Calculated properties

TASK predicts that As4S2TeSeCl4 (Cm) has an effective mass of electrons of 0.50 m_e.
GGA-PBEsol predicts that orthorhombic NaHCl2 (Pnnm, #58) (+4.5% [010] uniaxial strain) has an effective mass of electrons of 0.42 m_e.
rev-vdW-DF2 predicts that trigonal HgCd5S3Se3 (P3m1, #156) (remark: doubtful: the gap is so narrow that the bands may be inverted) has an effective mass of electrons of 0.04 m_e.
rev-vdW-DF2 predicts that rhombohedral SnSi3O6 (R-3, #148) has an effective mass of electrons of 2.08 m_e.
LDA gives trigonal AgLi2F3 (P-3m1, #164) an effective mass of electrons of 1.10 m_e.
GGA-PBEsol gives tetragonal InZn2PN4 (I-4, #82) an effective mass of electrons of 0.24 m_e.
AK13 predicts that rhombohedral Al3ScN4 (R3m, #160) has an effective mass of electrons of 1.88 m_e.
LDA predicts that rhombohedral NiCaCl6 (R-3, #148) has an effective mass of electrons of 2.35 m_e.
GGA-PBEsol gives a 2D slab of Sn2HfS6 an effective mass of electrons of 0.56 m_e.
HSE predicts that trigonal Al6AsN5 (P31m, #157) has an effective mass of electrons of 0.28 m_e.
r2SCAN+D3(BJ) gives C16H6Cl2N4 (P21/c) (at 4 GPa) an effective mass of electrons of 1.63 m_e.
GGA-PBEsol gives orthorhombic AlAgS2 (Pna2_1, #33) (+1.5% [001] uniaxial strain) an effective mass of electrons of 0.21 m_e.
HSE predicts that tetragonal HfO2 has an effective mass of electrons of 0.85 m_e.
HISS gives triclinic C14H16N2Te6 (P-1, #2) (at a pressure of 4 GPa) an effective mass of electrons of 1.42 m_e.
HSE predicts that orthorhombic Au4RbFr3 (Pmmm, #47) has an effective mass of electrons of 0.24 m_e.
GGA-PBEsol predicts that trigonal Ga3Ca3Si2SbO14 (P321, #150) (ε_biax = +3% in the (0001) plane) has an effective mass of electrons of 0.43 m_e.